Simulation summary

Formula & Symmetry & Functional & Remark & E_form [eV per atom] \\
\hline
Nb1 Si4 Ti2 V1 & Pmmm, No. 47 & PBEsol & - & -0.48 \\
Hg8 S3 Se2 Te3 & P4mm, No. 99 & SevenNet-0 (machine-learned potential) & - & 0.09 \\
Al2 N1 P1 & P6̄m2, No. 187 & r2SCAN+D3(BJ) & - & 0.08 \\
C1 Mo2 N3 Ti2 & Pmm2, No. 25 & PET-MAD-S 1.6 (machine-learned potential) & - & -1.03 \\
Ga8 N5 P3 & P3m1, No. 156 & PET-OMAD-S+D3(BJ) (machine-learned potential) & - & -0.36 \\
Ga2 Ge2 Se5 & P3̄m1, No. 164 & rev-vdW-DF2 & - & -0.35 \\
Bi1 Sb3 Se2 Te4 & R3m, No. 160 & r2SCAN+rVV10 & doubtful: it includes the strain energy of another functional's geometry & -0.21 \\
F6 Fe1 Li1 Na2 & P2₁/c, No. 14 & PBE+U & - & -2.95 \\
As2 In4 P1 Sb1 & P3m1, No. 156 & PET-MAD-S 1.6 (machine-learned potential) & - & -0.31 \\
Ca2 O6 Ru1 Ti1 & Pmm2, No. 25 & PBEsol & - & -2.53 \\
F3 In1 Mn1 & R3m, No. 160 & PBE & doubtful: it includes the strain energy of another functional's geometry & -2.12 \\
Hf1 O6 Ti5 & P6̄, No. 174 & PBEsol & - & -2.74 \\
Cd1 Se1 Te2 Zn2 & Cm, No. 8 & MACE-MPA-0 (machine-learned potential) & - & -0.54 \\
Ca1 Co2 Mg9 & P6/mmm, No. 191 & PET-OMat-S (machine-learned potential) & - & 0.07 \\
Ti3S2Se2Te2 & C2/m & rev-vdW-DF2 & - & -1.11 \\
B1 Cu1 Fe1 & Fdd2, No. 43 & PBE & - & -0.01 \\